Calculated properties

Q: What does HSE12 give for Sc4Hf5ZrCo4 (P1)?
A: The near-Fermi-level density of states (DOS, window half-width ≈ 0.4 eV) is 0.707 states/eV per atom.

Task: estimate the DFT (LDA) result for NbMoAs2 (Pc).
Answer: near-Fermi-level density of states (DOS, window half-width ≈ 0.4 eV) 0.527 states/eV per atom

Q: What does HISS give for Mg$_\text{V}$ in L12 Ir$_3$V (1-in-8 replacement)?
A: The near-Fermi-level density of states (DOS, window half-width ≈ 0.4 eV) is 0.306 states/eV per atom.

Q: What does DFT-HSE06 give for a neutral C-on-N antisite (next to 6 Ti) in Ti2Cr2CN3 (R-3m) (32-atom cell)?
A: The near-Fermi-level density of states (DOS, window half-width ≈ 0.4 eV) is 0.251 states/eV per atom, the spin polarization around the Fermi energy is 24.79 %, the total spin magnetic moment of the cell is 20.51 Bohr magnetons and the largest on-site spin moment is 2.598 Bohr magnetons.

Q: What does DFT-PBEsol give for Br$_\text{Se}$ (next to 1 Ag and 3 Cr) in ZnAgCr$_4$Se$_8$ (I-4m2) (1-in-16 replacement)?
A: The near-Fermi-level density of states (DOS, window half-width ≈ 0.4 eV) is 0.265 states/eV per atom, the spin polarization around the Fermi energy is 78.18 %, the total spin magnetic moment of the cell is 23.02 Bohr magnetons and the largest on-site spin moment is 2.882 Bohr magnetons.

Q: What does vdW-DF-C09 give for WCrN$_2$ (Pmm2) ((001) biaxial strain ε = -1.6% (a {10-10} plane of the underlying hexagonal structure))?
A: The near-Fermi-level density of states (DOS, window half-width ≈ 0.4 eV) is 0.603 states/eV per atom.

Task: estimate the DFT-HSE06 result for Ca$_\text{La}$ (next to 6 La and 6 Sc) in ScLa$_2$ (R32) (1-in-16 replacement).
Answer: near-Fermi-level density of states (DOS, window half-width ≈ 0.4 eV) 1.273 states/eV per atom

Q: What does r²SCAN+D3(BJ) give for V$_2$W$_2$S$_2$Te$_5$Se (Cm)?
A: The near-Fermi-level density of states (DOS, window half-width ≈ 0.4 eV) is 0.481 states/eV per atom.

Q: What does rev-vdW-DF2 give for delta′-Ti$_2$N (I4$_1$/amd)?
A: The near-Fermi-level density of states (DOS, window half-width ≈ 0.4 eV) is 0.499 states/eV per atom.

Q: What does r²SCAN+D3(BJ) give for VZnO$_3$ (Pnma)?
A: The near-Fermi-level density of states (DOS, window half-width ≈ 0.4 eV) is 0.218 states/eV per atom, the spin polarization around the Fermi energy is 99.80 % and the largest on-site spin moment is 0.895 Bohr magnetons.

Task: estimate the LAK result for HfZr5GaBi2 (Amm2).
Answer: near-Fermi-level density of states (DOS, window half-width ≈ 0.4 eV) 0.385 states/eV per atom

Q: What does DFT (LDA) give for a neutral Cu-on-Ag antisite in AgCuAl3 (I4mm) (45-atom cell) (remark: doubtful)?
A: The near-Fermi-level density of states (DOS, window half-width ≈ 0.4 eV) is 0.327 states/eV per atom.

Task: estimate the r²SCAN+D3(BJ)-ATM result for P$_\text{N}$ (site 1 of 5) in MoW$_3$TaN$_5$ (P3m1) (1-in-20 replacement).
Answer: near-Fermi-level density of states (DOS, window half-width ≈ 0.4 eV) 0.418 states/eV per atom

Q: What does r²SCAN+SOC give for ZnLi$_2$Cu$_2$Au$_4$ (C2/m)?
A: The near-Fermi-level density of states (DOS, window half-width ≈ 0.4 eV) is 0.261 states/eV per atom and the alloy formation enthalpy from the C2/m parent compounds Au$_4$Cu$_2$Zn$_3$ and Au$_4$Cu$_2$Li$_3$ is -11.07 meV per atom.

Task: estimate the HSE12 result for Te$_\text{S}$ (site 2 of 3) in PdTa$_2$S$_6$ (C2/m) (1-in-18 replacement).
Answer: near-Fermi-level density of states (DOS, window half-width ≈ 0.4 eV) 0.019 states/eV per atom

Q: What does DFT-r2SCAN give for Pt$_3$NiCo$_2$Si$_6$ (Pm)?
A: The near-Fermi-level density of states (DOS, window half-width ≈ 0.4 eV) is 0.263 states/eV per atom and the alloy formation enthalpy from the P21/m parent compounds CoNi$_2$Si$_3$ and CoPt$_2$Si$_3$ is 12.44 meV per atom.

Task: estimate the DFT-HSE06 result for neutral V$_\text{S}$ (site 2 of 2) in SnSTe (C2) (supercell of 24 atoms).
Answer: near-Fermi-level density of states (DOS, window half-width ≈ 0.4 eV) 0.176 states/eV per atom

Q: What does DFT-PBEsol give for B$_\text{C}$ (next to 2 W) in WYC$_2$ (Pnma) (1-in-16 replacement)?
A: The near-Fermi-level density of states (DOS, window half-width ≈ 0.4 eV) is 0.323 states/eV per atom.

Task: estimate the BEEF-vdW result for Sb$_\text{Si}$ (site 1 of 3) in Ni$_3$PtY$_2$Si$_4$ (P-4m2) (1-in-16 replacement).
Answer: near-Fermi-level density of states (DOS, window half-width ≈ 0.4 eV) 0.477 states/eV per atom

Task: estimate the rMS-RPBEl result for neutral Ta$_\text{Al}$ (next to 8 Al, 1 Nb, 1 Ta and 2 W) in Al$_9$WNbTa (Fmm2) (supercell of 36 atoms).
Answer: near-Fermi-level density of states (DOS, window half-width ≈ 0.4 eV) 0.285 states/eV per atom

Q: What does BEEF-vdW give for W$_3$Ta$_4$ (I4/mmm)?
A: The near-Fermi-level density of states (DOS, window half-width ≈ 0.4 eV) is 0.850 states/eV per atom.

Q: What does r²SCAN+SOC give for Pb$_\text{Nb}$ (5-fold site) in tetragonal Nb$_4$N$_3$ (1-in-20 replacement)?
A: The near-Fermi-level density of states (DOS, window half-width ≈ 0.4 eV) is 0.386 states/eV per atom.

Task: estimate the r²SCAN+SOC result for Sc$_{10}$Ge$_3$Te$_3$ (P31m).
Answer: near-Fermi-level density of states (DOS, window half-width ≈ 0.4 eV) 0.750 states/eV per atom

Q: What does r²SCAN+D3(BJ) give for Ta$_\text{Nb}$ (site 1 of 2) in MoWNb$_2$S$_8$ (Pm) (1-in-4 replacement)?
A: The near-Fermi-level density of states (DOS, window half-width ≈ 0.4 eV) is 0.436 states/eV per atom.